## substitutional S on the Si site at the Si-terminated NiSi2(111)/Ta-terminated WC-type TaN(0001) coincidence interface, one solute atom per 0.88 nm², matched at 7:12 surface cells, rotated by 10.9°, TaN strained by -1% and -1%
r²SCAN results
remark: not checked against measurements; an idealized interface, with no sites tried inside the TaN
E_seg at the most stable segregation site, relative to a substitutional site in bulk NiSi2 (negative if bound): -1.37 eV